SnPbSi4C3Ge3 (space group Cm) | DFT (PBEsol) | ρ 5.695 g/cc | mean NN distance 2.081 Å | a-axis length 15.95 Å | unit-cell edge length b 3.413 Å | c lattice constant 7.769 Å | β (conventional cell) 107.4 deg
trigonal MgCdZnTe₃ (space group #156), (11-20) surface, 9.1 Å film | MACE-MPA-0 (machine-learned potential) | E_surf 0.20 J/m^2
GeCrTe₃, two-dimensional structure | rSCAN | ionisation energy 5.13 eV
monoclinic PbGeO₃ (lead metagermanate) (space group #12), (001) surface, 6.7 Å film | HSE06@PBE | electron affinity 3.77 eV
YAlSi (space group Cmcm), (110) surface, 11.1 Å film | DFT (PBEsol) | mean NN distance 2.702 Å | film thickness t from the outermost nuclear positions 10.39 Å | minimum nearest-neighbour distance 2.593 Å
trigonal HgTe (mercury(II) telluride) (space group #154), (10-10) surface, 15.1 Å film | HSE06@PBE | ionisation energy 5.53 eV [experiment: HgTe (F-43m): ionisation energy 5.5 eV (photoelectric threshold)]
tetragonal CdZn₂S₃ (space group #119), (100) surface, 3.9 Å film | DFT-LDA | ionisation energy 5.96 eV
hexagonal HfSi (hafnium monosilicide) (space group #194), (10-10) surface, 9.7 Å film | DFT (PBE) | mean NN distance 2.674 Å | film thickness t from the outermost nuclear positions 8.349 Å | minimum nearest-neighbour distance 2.663 Å